PBE gives a (110) slab of nickel monoaluminide (NiAl) (about 14 Å thick, with Fe for the outermost Al) a mean nearest-neighbour distance of 2.476 Å, a geometric thickness (center to center of the outermost atoms) of 12.33 Å and a minimum distance d$_{min}$ from a substitution site to any atom in the rest of the slab of 2.500 Å.
LDA gives InAlNSb(11$\bar{2}$0) surface (R3m) (7.7 Å film) a mean nearest-neighbour distance of 2.098 Å, a separation of the film's two opposite outermost atomic planes of 7.233 Å and a smallest interatomic separation of 1.795 Å.
LDA gives the (10-10) surface of CoPd (P-3m1) (6.8 Å film) a mean nearest-neighbour distance of 2.436 Å, a separation of the film's two opposite outermost atomic planes of 5.339 Å and a smallest interatomic separation of 2.330 Å.
PBEsol gives HfZr$_{2}$CN$_{2}$(10$\bar{1}$0) surface (P$\bar{3}$m1) (5.6 Å film) a mean nearest-neighbour distance of 2.082 Å, a separation of the film's two opposite outermost atomic planes of 4.237 Å and a smallest interatomic separation of 2.021 Å.
PBE gives TiHfCN(110) surface (P4/mmm) (4.5 Å film) a mean nearest-neighbour distance of 2.140 Å, a separation of the film's two opposite outermost atomic planes of 2.261 Å and a smallest interatomic separation of 2.071 Å.
PBEsol gives inverse Heusler Mn$_{2}$RuSi(110) surface (F$\bar{4}$3m) (6.1 Å film) (remark: doubtful) a mean nearest-neighbour distance of 2.436 Å, a separation of the film's two opposite outermost atomic planes of 4.207 Å and a smallest interatomic separation of 2.398 Å.
PBEsol gives intermetallic AlCu(110) surface (P4/mmm) (5.9 Å film) a mean nearest-neighbour distance of 2.559 Å, a separation of the film's two opposite outermost atomic planes of 4.111 Å and a smallest interatomic separation of 2.524 Å.
PBE gives InZrCN(110) surface (P4/mmm) (7.0 Å film) a mean nearest-neighbour distance of 2.246 Å, a separation of the film's two opposite outermost atomic planes of 4.852 Å and a smallest interatomic separation of 2.172 Å.